Calculated properties

GFN1-xTB (tight binding) predicts that 2H-SiC (P6$_3$mc) (+0.5% biaxial strain parallel to (0001)) has a strain-induced change in total energy of 0.859 meV atom⁻¹ and a half-trace of the in-plane stress tensor (compression negative) of 2.406 GPa.
PET-OMat-S (machine-learned potential) gives SiGe (P-3m1) (+2.4% biaxial strain in the (0001) plane) a strain-induced change in total energy of 13.53 meV atom⁻¹ and a half-trace of the in-plane stress tensor (compression negative) of 3.925 GPa.
revPBE predicts that Mn$_2$ZrTiO$_6$ (R3) (-1.5% biaxial strain parallel to (0001)) (remark: doubtful: it includes the strain energy of another functional's geometry) has a strain-induced change in total energy of 26.16 meV atom⁻¹.
LDA predicts that Si4GeSn3 (P2) (+2.25% shear strain between [001] and [010]) has a strain-induced change in total energy of 2.054 meV atom⁻¹ and a shear stress of 1.185 GPa.